Relaxed structures from a DFT study of rock-salt MgO with 2 Ti for Mg and 2 Mg vacancies in 16 formula units; lowest arrangement found, stress-free

They can include metastable forms, forms that only their symmetry keeps from distorting, and reference structures, such as a clean host or a free molecule. Many lattices were held, and may come from another functional. Learned potentials proposed many of the starting structures, and made any amorphous part.

A crystal, started in the rock salt structure (Mg6TiO8), loosely relaxed in PBEsol with the lattice free:
{"group": "Cm", "cell": {"a": 11.892, "b": 8.446, "c": 8.403, "beta": 134.73}, "sites": [["Mg", "2a", 0.004, 0, 0.5033], ["Mg", "2a", 0.2412, 0, 0.9965], ["Mg", "2a", 0.2585, 0.5, 0.5106], ["Mg", "2a", 0.4936, 0, 0.4967], ["Mg", "4b", 0.0094, 0.2413, 0.2581], ["Mg", "4b", 0.2465, 0.2299, 0.2572], ["Mg", "4b", 0.25, 0.2505, 0.7427], ["Mg", "4b", 0.4931, 0.2574, 0.7443], ["O", "2a", 0.0019, 0, 0.7354], ["O", "2a", 0.0033, 0.5, 0.2387], ["O", "2a", 0.0173, 0.5, 0.7812], ["O", "2a", 0.2341, 0.5, 0.7502], ["O", "2a", 0.2382, 0.5, 0.2285], ["O", "2a", 0.2639, 0, 0.7766], ["O", "2a", 0.2665, 0, 0.2489], ["O", "2a", 0.4724, 0.5, 0.2369], ["O", "4b", 0.0019, 0.2494, 0.5006], ["O", "4b", 0.2494, 0.2624, 0.9971], ["O", "4b", 0.2503, 0.2658, 0.5023], ["O", "4b", 0.499, 0.2284, 0.9992], ["Ti", "2a", 0.2569, 0.5, 0.9997], ["Ti", "2a", 0.4913, 0, 0.99]]}

A crystal, started in the rock salt structure (Mg6TiO8), loosely relaxed in PBEsol with the lattice free:
{"group": "Fmmm", "cell": {"a": 8.499, "b": 11.861, "c": 11.899}, "sites": [["Mg", "16k", 0.25, 0.125, 0.25], ["Mg", "16m", 0, 0.2449, 0.124], ["Mg", "16o", 0.2297, 0.1218, 0], ["O", "8h", 0, 0.1128, 0.5], ["O", "8h", 0, 0.1408, 0], ["O", "16j", 0.25, 0.25, 0.127], ["O", "16m", 0, 0.1252, 0.2645], ["O", "16n", 0.2273, 0, 0.3738], ["Ti", "8i", 0, 0, 0.3678]]}

A crystal, started in the rock salt structure (Mg6TiO8), loosely relaxed in PBEsol with the lattice free:
{"group": "Fmm2", "cell": {"a": 8.393, "b": 11.857, "c": 12.065}, "sites": [["Mg", "8b", 0.25, 0.25, 0.2631], ["Mg", "8b", 0.25, 0.25, 0.4967], ["Mg", "8c", 0, 0.1218, 0.6284], ["Mg", "8c", 0, 0.126, 0.8792], ["Mg", "8d", 0.2292, 0, 0.4932], ["Mg", "8d", 0.2452, 0, 0.2636], ["O", "4a", 0, 0, 0.0141], ["O", "4a", 0, 0, 0.2318], ["O", "4a", 0, 0, 0.5226], ["O", "4a", 0, 0, 0.7561], ["O", "8c", 0, 0.237, 0.0163], ["O", "8c", 0, 0.2492, 0.2403], ["O", "16e", 0.2351, 0.1262, 0.8794], ["O", "16e", 0.2381, 0.1261, 0.1315], ["Ti", "8c", 0, 0.1294, 0.1337]]}

A crystal, started in the rock salt structure (Mg6TiO8), relaxed in PBEsol with the lattice free:
{"group": "C2/m", "cell": {"a": 11.854, "b": 8.392, "c": 8.392, "beta": 134.14}, "sites": [["Mg", "4i", 0.1166, 0, 0.4914], ["Mg", "4i", 0.1348, 0.5, 0.0049], ["Mg", "8j", 0.1139, 0.2412, 0.23], ["Mg", "8j", 0.1328, 0.243, 0.7656], ["O", "4i", 0.107, 0.5, 0.7187], ["O", "4i", 0.1221, 0.5, 0.2614], ["O", "4i", 0.1237, 0, 0.7334], ["O", "4i", 0.1513, 0, 0.29], ["O", "8j", 0.1246, 0.2613, 0.4987], ["O", "8j", 0.1253, 0.2651, 0.0004], ["Ti", "4i", 0.1335, 0.5, 0.51]]}

A crystal, started in the rock salt structure (Mg6TiO8), relaxed in r2SCAN+rVV10 with the lattice free:
{"group": "C2/m", "cell": {"a": 11.813, "b": 8.355, "c": 8.354, "beta": 134.21}, "sites": [["Mg", "4i", 0.1161, 0, 0.491], ["Mg", "4i", 0.1351, 0.5, 0.0054], ["Mg", "8j", 0.1136, 0.241, 0.2295], ["Mg", "8j", 0.1329, 0.2427, 0.7661], ["O", "4i", 0.1073, 0.5, 0.7202], ["O", "4i", 0.1225, 0.5, 0.2608], ["O", "4i", 0.1238, 0, 0.7336], ["O", "4i", 0.1501, 0, 0.2887], ["O", "8j", 0.1248, 0.2605, 0.4989], ["O", "8j", 0.1254, 0.265, 0.0005], ["Ti", "4i", 0.134, 0.5, 0.5103]]}

A crystal, started in the rock salt structure (Mg6TiO8), relaxed in LDA with the lattice free:
{"group": "C2/m", "cell": {"a": 11.73, "b": 8.299, "c": 8.298, "beta": 134.2}, "sites": [["Mg", "4i", 0.1165, 0, 0.4912], ["Mg", "4i", 0.1347, 0.5, 0.0052], ["Mg", "8j", 0.1139, 0.2411, 0.2299], ["Mg", "8j", 0.1328, 0.2429, 0.7658], ["O", "4i", 0.1072, 0.5, 0.7197], ["O", "4i", 0.1224, 0.5, 0.2608], ["O", "4i", 0.1238, 0, 0.7337], ["O", "4i", 0.1501, 0, 0.2885], ["O", "8j", 0.1247, 0.2607, 0.4988], ["O", "8j", 0.1254, 0.2648, 0.0004], ["Ti", "4i", 0.1337, 0.5, 0.5104]]}
